Calculated properties

| formula | symmetry | method | remark | theoretical absorption onset relative to the band gap [eV] | direct absorption edge (α = 10 μm⁻¹) [eV] | coefficient of direct absorption for 589 nm light [per μm] | ideal solar conversion efficiency of a 0.5 micron thick PV cell without phonon-assisted absorption [%] |
|---|---|---|---|---|---|---|---|
| C14H14IN3 | P-1 | r2SCAN+rVV10 shifted to the HSE06 gap | - | 0.08 | 3.17 | 0.00 | 11.9 |
| rhombohedral NiRhF₆ | R3̄ | r2SCAN+U shifted to the HSE06 gap | - | 0.09 | 2.28 | 0.00 | 9.8 |
| α-GeTe | - | r2SCAN+rVV10 shifted to the HSE06 gap | - | 0.26 | 1.19 | 100 | 19.9 |
| orthorhombic AgScSnTe₃ | Cmcm | r2SCAN+rVV10 shifted to the HSE06 gap | - | 0.98 | 1.64 | 48 | 5.9 |
| trigonal Sr₃Fe₂RhO₉ | P3̄m1 | r2SCAN+U shifted to the HSE06 gap | - | 0.11 | 1.28 | 43 | 23.3 |
| tetragonal Mg₃Hg₂Se₅ | I4̄m2 | r2SCAN+rVV10 shifted to the HSE06 gap | - | 0.03 | 2.37 | 8.1 | 31.2 |
| RbGaTe2 | I4/mcm | r2SCAN+rVV10 shifted to the HSE06 gap | - | 0.99 | 2.83 | 0.018 | 7.1 |
| monoclinic C₁₁H₁₅N₃O₃ | P2₁ | r2SCAN+rVV10 shifted to the HSE06 gap | - | 0.02 | 2.81 | 0.00 | 6.1 |
| orthorhombic Rb₂GaSb₂ | Pnma | r2SCAN+rVV10 shifted to the HSE06 gap | - | 0.09 | 1.98 | 21 | 29.9 |
| orthorhombic Sr₂ZnAsP | Cmc2₁ | r2SCAN+rVV10 shifted to the HSE06 gap | - | 0.32 | 2.40 | 5.4 | 24.6 |
| orthorhombic Ba₂TbInSe₅ | Cmc2₁ | r2SCAN+rVV10 shifted to the HSE06 gap | 4f levels left out | 0.14 | 3.40 | 0.51 | 18.3 |
| tetragonal MgCd₂ZnSe₄ | I4̄ | r2SCAN+rVV10 shifted to the HSE06 gap | - | 0.03 | 3.47 | 0.00 | 16.8 |
| ZrTi2Pt4Sb4 | I-42m | r2SCAN shifted to the HSE06 gap | - | 0.45 | 2.24 | 2.8 | 16.7 |
| orthorhombic La₆N₃S₄Br | Pnma | r2SCAN shifted to the HSE06 gap | - | 0.52 | 3.50 | 0.00 | 7.0 |
| TlCdFe2Cl8 | P1 | r2SCAN+U+rVV10 shifted to the HSE06 gap | - | 1.17 | 3.68 | 0.00 | 4.5 |
| Gd2ReO5 | I4/m | r2SCAN shifted to the HSE06 gap | - | 0.08 | 3.76 | 0.40 | 16.7 |